Simulation summary

rev-vdW-DF2 run on Al(CH3)3 adsorbed on Rh(111) precovered with 1.9 acac per nm², 1.57 nm² cell, acac: acetylacetonate (remark: an adsorbed state may be short-lived) finished: minimum adsorbate–surface Al–Rh distance = 2.43 angstrom, minimum adsorbate–surface C–Rh distance = 2.16 angstrom, maximum Al-C bond length within the adsorbate = 2.29 angstrom